Computed values

crystal  symmetry  case  method  remark  result
4H-SiC  -  S–Ge defect pair (S$_\text{C}$–Ge$_\text{Si}$), at h-C and h-Si lattice sites, total magnetization 0 μB for q = +2 and 1 μB for q = +1  DFT-HSE06  the pair isn't bound at some charges  mass-weighted structural difference ΔQ = (Σ m$_{i}$ ΔR_i²)^½ between charge states +2 and +1 1.30 amu^½ Å; ΔR$_{max}$ between charge states +2 and +1 0.20 Å
rutile SnO$_{2}$  -  Co atom occupying a Sn lattice site (Co$_\text{Sn}$), total spin moment of 1 μB in the 0 charge state and 2 μB in the -1 charge state, with a metastable structure in the -1 charge state  DFT-r2SCAN  a lower electronic state was found  mass-weighted structural difference ΔQ = (Σ m$_{i}$ ΔR_i²)^½ between charge states 0 and -1 1.39 amu^½ Å; ΔR$_{max}$ between charge states 0 and -1 0.11 Å
diamond cubic Si  Fd-3m  Ga on Si's site next to Ga on Si's site, net spin 0 μB at charge 0 and 1 μB at charge -1  DFT-r2SCAN  -  mass-weighted structural difference ΔQ = (Σ m$_{i}$ ΔR_i²)^½ between charge states 0 and -1 2.10 amu^½ Å; ΔR$_{max}$ between charge states 0 and -1 0.16 Å
alpha-quartz SiO$_{2}$  P3$_{2}$21  oxygen divacancy (Va$_\text{O}$–Va$_\text{O}$), total spin moment of 0 μB in the 0 charge state and 1 μB in the -1 charge state, with a metastable structure in the 0 charge state  DD-r²SCAN  -  mass-weighted structural difference ΔQ = (Σ m$_{i}$ ΔR_i²)^½ between charge states 0 and -1 4.01 amu^½ Å; ΔR$_{max}$ between charge states 0 and -1 0.38 Å
diamond-cubic Ge  Fd-3m  In on Ge's site next to In on Ge's site, net spin 1 μB at charge -1 and 0 μB at charge -2  DFT-HSE06  the pair isn't bound at some charges  mass-weighted structural difference ΔQ = (Σ m$_{i}$ ΔR_i²)^½ between charge states -1 and -2 2.33 amu^½ Å; ΔR$_{max}$ between charge states -1 and -2 0.08 Å
GaN  -  Mn–Ca defect pair (Mn$_\text{Ga}$–Ca$_\text{Ga}$), total magnetic moment 2 μB for q = +1 and 3 μB for q = 0  HISS  -  mass-weighted structural difference ΔQ = (Σ m$_{i}$ ΔR_i²)^½ between charge states +1 and 0 1.40 amu^½ Å; ΔR$_{max}$ between charge states +1 and 0 0.13 Å
vacant O site near the junction of HfSiO$_{4}$ with the (001) surface of Si  -  interface 2: lower (001) Si face in contact with HfSiO$_{4}$, site 0.7 Å inside a-HfSiO$_{4}$, coordinated by 2 Hf + 1 Si  DFT-HSE06  one site in one model; one charge is only metastable; this method missed its lab check; includes rebonding  mass-weighted atomic displacement on charge capture or emission, ΔQ (+1/0) 11.8 amu^½ Å
beta-Ga2O3  C2/m  Mo on Ga's site, on the Ga site with 6 O neighbours at a mean 2.00 Å, net spin 0 μB at charge +3 and 1 μB at charge +2, in a metastable form at charge +3  HISS  -  mass-weighted structural difference ΔQ = (Σ m$_{i}$ ΔR_i²)^½ between charge states +3 and +2 2.88 amu^½ Å; ΔR$_{max}$ between charge states +3 and +2 0.15 Å
N_O centre near the interface of Al$_{2}$O$_{3}$-capped GaN(0001)  -  Ga-face (0001) GaN against a-Al$_{2}$O$_{3}$, interface 1, 1.1 Å into the amorphous side, local environment 2 Al + 1 Ga  DFT-HSE06  one site in one model; the glass itself may hold the carrier; includes a wider rearrangement of the stack; its depth differs with its charge; this method missed its lab check; includes rebonding  mass-weighted atomic displacement on charge capture or emission, ΔQ (+2/0) 9.5 amu^½ Å
cubic Y$_{2}$O$_{3}$  -  Si atom occupying an Y lattice site (Si$_\text{Y}$), 6-fold O-coordinated Y site, mean distance 2.28 Å, total magnetic moment 1 μB for q = 0 and 0 μB for q = -1, metastable configuration for q = -1  DD-r²SCAN  one charge is never the lowest (negative U)  mass-weighted structural difference ΔQ = (Σ m$_{i}$ ΔR_i²)^½ between charge states 0 and -1 2.51 amu^½ Å; ΔR$_{max}$ between charge states 0 and -1 0.15 Å
ordered Hf$_{0.5}$Zr$_{0.5}$O$_{2}$  Pc  O self-interstitial (O$_\text{i}$), total spin moment of 0 μB in the +2 charge state and 1 μB in the +1 charge state, with a metastable structure in the +1 charge state  DD-r²SCAN  one charge is never the lowest (negative U)  mass-weighted structural difference ΔQ = (Σ m$_{i}$ ΔR_i²)^½ between charge states +2 and +1 3.73 amu^½ Å; ΔR$_{max}$ between charge states +2 and +1 0.44 Å
zinc-blende ZnSe  F-43m  Ti on Zn's site, net spin 1 μB at charge +1 and 2 μB at charge 0  DFT-HSE06  -  mass-weighted structural difference ΔQ = (Σ m$_{i}$ ΔR_i²)^½ between charge states +1 and 0 2.14 amu^½ Å; ΔR$_{max}$ between charge states +1 and 0 0.08 Å
monoclinic HfO$_{2}$  P2$_{1}$/c  vacancy–C defect pair (Va$_\text{O}$–C$_\text{O}$), on O bonded to 4 Hf at 2.20 Å on average and O bonded to 4 Hf at 2.20 Å on average, magnetization 1 μB per cell at charge -1 and 0 μB per cell at charge -2, not the lowest-energy form at charge -1  DD-r²SCAN  -  mass-weighted structural difference ΔQ = (Σ m$_{i}$ ΔR_i²)^½ between charge states -1 and -2 2.75 amu^½ Å; ΔR$_{max}$ between charge states -1 and -2 0.10 Å
monoclinic InGaZnO$_{4}$  P2/m  vacancy–Sn defect pair (Va$_\text{In}$–Sn$_\text{Ga}$), cation-ordered model, 6-fold O-coordinated In site, mean neighbour distance 2.19 Å, spin moment 2 μB at charge 0 and 1 μB at charge -1  HISS  one charge is never the lowest (negative U); the same atoms are lower as another defect  mass-weighted structural difference ΔQ = (Σ m$_{i}$ ΔR_i²)^½ between charge states 0 and -1 3.17 amu^½ Å; ΔR$_{max}$ between charge states 0 and -1 0.21 Å
rutile (TiO$_{2}$)  -  Ru atom occupying a Ti lattice site (Ru$_\text{Ti}$), total magnetic moment 1 μB for q = +3 and 2 μB for q = +2  HISS  depends on the cell's size  mass-weighted structural difference ΔQ = (Σ m$_{i}$ ΔR_i²)^½ between charge states +3 and +2 2.77 amu^½ Å; ΔR$_{max}$ between charge states +3 and +2 0.12 Å
nitrogen vacancy near the Al$_{2}$O$_{3}$/Al$_{0.25}$Ga$_{0.75}$N(0001) interface  -  in Al$_{0.25}$Ga$_{0.75}$N, 6.1 Å from interface 2 (Al$_{0.25}$Ga$_{0.75}$N (000$\bar{1}$), N face, against Al$_{2}$O$_{3}$), 4 Ga neighbours  DFT-HSE06  one site in one model; not converged with the cell's size; this method missed its lab check  mass-weighted atomic displacement on charge capture or emission, ΔQ (+3/+1) 7.4 amu^½ Å
2H-MoS$_{2}$  P6$_{3}$/mmc  C atom occupying a S lattice site (C$_\text{S}$), total magnetic moment 0 μB for q = 0 and 1 μB for q = -1  HISS  -  mass-weighted structural difference ΔQ = (Σ m$_{i}$ ΔR_i²)^½ between charge states 0 and -1 1.85 amu^½ Å; ΔR$_{max}$ between charge states 0 and -1 0.25 Å
theta-Al2O3  C2/m  Si on Al's site, on the Al site with 4 O neighbours at a mean 1.77 Å, net spin 0 μB at charge +1 and 1 μB at charge 0  DFT-HSE06  one charge is never the lowest (negative U)  mass-weighted structural difference ΔQ = (Σ m$_{i}$ ΔR_i²)^½ between charge states +1 and 0 2.32 amu^½ Å; ΔR$_{max}$ between charge states +1 and 0 0.23 Å
zinc-blende AlAs  F-43m  vacancy of Al, net spin 2 μB at charge +1 and 3 μB at charge 0, in a metastable form at charge +1  DFT-r2SCAN  the same atoms are lower as another defect; may be a broken-symmetry spin state; the spin is unsure; one charge would lose its carrier to a band  mass-weighted structural difference ΔQ = (Σ m$_{i}$ ΔR_i²)^½ between charge states +1 and 0 2.15 amu^½ Å; ΔR$_{max}$ between charge states +1 and 0 0.12 Å
In substituting for Hf near the a-HfO$_{2}$/a-InGaZn$_{4}$O$_{7}$ interface  -  interface 1, depth 2.6 Å into a-HfO$_{2}$, 7 oxygen neighbors  DFT-HSE06  one site in one model; includes a wider rearrangement of the stack; involves a charge at which the stack's own anions bond to each other; this method missed its lab check; includes rebonding  mass-weighted atomic displacement on charge capture or emission, ΔQ (+1/-1) 13.1 amu^½ Å
interstitial O near the HfO$_{2}$/Si(001) interface  -  0.7 Å into the Si from interface 1, the upper (001) face of Si against HfO2, bonded to 2 Hf + 1 Si at charge 0, bonded to 3 Hf at charge -2  DFT-HSE06  one site in one model; one charge is only metastable; includes a wider rearrangement of the stack; its rebonding leaves an atom further out short of a bond; the defect moves or rebonds away from this site; not converged with the cell's size; its depth differs with its charge; this method missed its lab check; includes rebonding  mass-weighted atomic displacement on charge capture or emission, ΔQ (0/-1) 23.6 amu^½ Å
MgO  -  Cd atom occupying a Mg lattice site (Cd$_\text{Mg}$), total magnetic moment 1 μB for q = +1 and 0 μB for q = 0  HISS  -  mass-weighted structural difference ΔQ = (Σ m$_{i}$ ΔR_i²)^½ between charge states +1 and 0 1.03 amu^½ Å; ΔR$_{max}$ between charge states +1 and 0 0.09 Å
monoclinic ZrO$_{2}$  P2$_{1}$/c  vanadium atom occupying a Zr lattice site, total magnetic moment 1 μB for q = 0 and 2 μB for q = -1  DD-r²SCAN  -  mass-weighted structural difference ΔQ = (Σ m$_{i}$ ΔR_i²)^½ between charge states 0 and -1 2.97 amu^½ Å; ΔR$_{max}$ between charge states 0 and -1 0.23 Å
cubic diamond (C)  -  C self-interstitial (C$_\text{i}$), total magnetic moment 1 μB for q = +1 and 0 μB for q = 0  DFT-r2SCAN  the spin is unsure; may be a broken-symmetry spin state  mass-weighted structural difference ΔQ = (Σ m$_{i}$ ΔR_i²)^½ between charge states +1 and 0 0.51 amu^½ Å; ΔR$_{max}$ between charge states +1 and 0 0.05 Å